First-principles data

Q: What does hybrid DFT (HSE06) give for the point defect Mg_Ga in chalcopyrite In₀.₅Ga₀.₅P (I-42d, #122)?
A: The acceptor level (0/−1) above Ev is 0.04 eV and the acceptor level (0/−1) below Ec is 1.93 eV.

Q: What does hybrid DFT (HSE06) give for the point defect Cl_O in hexagonal BaGa(BO₃)F₂ (P6₃/m, #176)?
A: The transition level (+1/−1) above Ev is 5.77 eV and the transition level (+1/−1) below Ec is 1.44 eV.

Task: estimate the r²SCAN with HSE06 band edges result for the point defect v_Se in monoclinic OsSbSe (P2₁/c, #14) (remark: further charges may be stable).
Answer: double acceptor level (−1/−2) above Ev 0.97 eV and double acceptor level (−1/−2) below Ec 0.82 eV

Q: What does r²SCAN with HSE06 band edges give for the point defect N_S in monoclinic KTaS₅ (P2₁/c, #14) (atomic position 4e: 0.11, 0.73, 0.74)?
A: The acceptor level (0/−1) above Ev is 1.11 eV and the acceptor level (0/−1) below Ec is 1.32 eV.